Calculated properties

compound & symmetry & system & functional & result \\
\hline
Sc5Sn3Si(10-10) surface & P63/mcm, No. 193 & Sn termination above Sc & r2SCAN & surface relaxation Δz of the outer Sn atoms (relative to the slab center, outward positive) -0.01 angstrom \\
Th6Mg23 & Fm-3m & (100) surface, ending in half a plane of Mg over Th & r2SCAN & surface relaxation Δz of the outer Mg atoms (relative to the slab center, outward positive) -0.34 angstrom \\
Sr3Se2S(10-11) surface & P-3m1, No. 164 & a half-occupied layer of Sr termination above Se, Sr and S & r2SCAN+rVV10 & surface relaxation Δz of the outer Sr atoms (relative to the slab center, outward positive) -0.08 angstrom \\
Na3HoCl6 & P21/c & (001) surface, ending in NaCl over Cl & r2SCAN+rVV10 & surface relaxation Δz of the outer Cl atoms (relative to the slab center, outward positive) 0.09 angstrom; surface relaxation Δz of the outer Na atoms (relative to the slab center, outward positive) -0.47 angstrom \\
Mn2Ga2S5(0001) surface & P-3m1, No. 164 & S termination above Ga & r2SCAN+rVV10 & surface relaxation Δz of the outer S atoms (relative to the slab center, outward positive) 0.01 angstrom \\
cementite-type Co3C(010) surface & - & Co termination above CoC & r2SCAN & surface relaxation Δz of the outer Co atoms (relative to the slab center, outward positive) -0.06 angstrom \\
YNiGe(001) surface & Pnma, No. 62 & Y termination above NiGe & r2SCAN & surface relaxation Δz of the outer Y atoms (relative to the slab center, outward positive) -0.30 angstrom \\
chalcopyrite CuAlS2 & I-42d & (110) surface, ending in CuAlS2 over CuAlS2 & r2SCAN & surface relaxation Δz of the outer Cu atoms (relative to the slab center, outward positive) -0.52 angstrom; surface relaxation Δz of the outer Al atoms (relative to the slab center, outward positive) -0.56 angstrom \\